## Au4 O4 W1 in I4/mmm
DFT-LDA results
D(E) averaged from about 0.2 eV below to about 0.2 eV above EF: 0.441 states/eV per atom

## Hf1 N4 Zr3 in C2/m, uniaxial [100] strain of -2%
DFT (PBE) results
D(E) averaged from about 0.2 eV below to about 0.2 eV above EF: 0.326 states/eV per atom
strain energy: 4.976 meV atom⁻¹
uniaxial normal stress (compression negative): -6.488 GPa